Simulation summary

NaCl-type ThGe by r²SCAN -> E_f -0.91 eV atom⁻¹
LaBO3 in Pnma, temperature: 300 by Boltzmann equation in PET-MAD, on a structure that the potential relaxed and DFT didn't -> directionally averaged lattice contribution to the thermal conductivity at 300 K (MLFF + BTE) 3.34 W m⁻¹ K⁻¹, κ_ph at 300 K along the most thermally conductive direction, from the BTE using a machine learning potential (MLP) 3.65 W m⁻¹ K⁻¹, lowest directional lattice thermal conductivity at 300 K from the Boltzmann transport equation with a machine-learning interatomic potential 3.06 W m⁻¹ K⁻¹, ratio of κ_L along the most conductive direction to that along the least conductive at 300 K (Boltzmann transport, ML interatomic potential) 1.19, mean lattice contribution to the thermal conductivity at 300 K with all elements monoisotopic (Boltzmann equation, machine-learnt potential) 3.59 W m⁻¹ K⁻¹, phonon ⟨Γ/ω⟩ at 300 K (MLIP, BTE) 2.52 %
TlInF6 in No. 148 by DD-r2SCANH with spin-orbit coupling -> calculated VBM–CBM gap 7.38 eV
MgGa2As2Te2S2 in No. 164 by r2SCAN+rVV10 -> magnetic moment per atom 0.00 μ_B/atom
(2 2 -3) ZnGeAsP surface in No. 9 by r²SCAN -> surface formation energy 0.84 J m⁻²
(01-15) SrIn2SnO6 surface in No. 146 by r²SCAN (remark: may be polar) -> surface formation energy 1.40 J m⁻²
Th3N4 in No. 220 by r²SCAN -> calculated density 11.21 g cm⁻³, formation energy ΔE_cp relative to the most competing phases 106 meV/atom, cohesive energy (E_coh) 7.00 eV atom⁻¹ [measured: Th3N4 (hexagonal, R-3m): density 10400 kg/m³]
Y(O2)F in P-6m2 by the Bethe-Salpeter equation for an X-ray absorption spectrum (on r2SCAN's bands) -> BSE absorption cross-section at the first O K-edge peak 6.27 Mb